| formula | system | theory | remark | result |
|---|---|---|---|---|
| an isolated pair of neutral Mg and Ir atoms | lowest electronic state found, relative to the separate atoms | scalar-relativistic ωB97M-V | not checked against measurements | E_int at R = 0.6 Å 744.3 eV; E_int at R = 0.7 Å 438.8 eV; E_int at R = 0.8 Å 270.7 eV |
| neutral Ne atom interacting with a neutral Ta atom in vacuum | lowest electronic state found, relative to the separate atoms | scalar-relativistic MP2 | not checked against measurements | E_int at R = 0.25 Å 6975.1 eV; E_int at R = 0.3 Å 4486.7 eV; E_int at R = 0.35 Å 2970.4 eV; E_int at R = 0.4 Å 2044.6 eV; E_int at R = 0.45 Å 1454.3 eV; E_int at R = 0.5 Å 1056.6 eV |